Simulation summary

* RuWCN (Pmm2, #25), on the lattice of TaWCN: GGA-PBE average DOS within approximately ±0.2 eV of the Fermi level 0.896 states/eV per atom, Fermi-surface average of vF 2.723 10⁵ m/s
* MnNbSe4 (P-6m2, #187): DFT-LDA average DOS within approximately ±0.2 eV of the Fermi level 0.848 states/eV per atom, spin polarization near EF 22.41 %, largest atomic spin magnetic moment 1.430 μ_B